First-principles data

Mo(110), with half a layer of O in threefold hollows (2×1), surface Mo atom (bonded to 2 O and 10 Mo, and to F of the adsorbate; 1.1 Å below the adsorbate-free surface's top heavy atom) beside adsorbed atomic F, coverage 0.89 per nm² | RPBE ΔSCF on r2SCAN+rVV10 geometries (remark: its lab check passed, but had no case like this) | core-level Mo 3d5/2 binding energy (from the Fermi level, calibrated to one measured line) 228.35 eV | core-level Mo 3d5/2 binding-energy shift (relative to the substrate's own line) 0.45 eV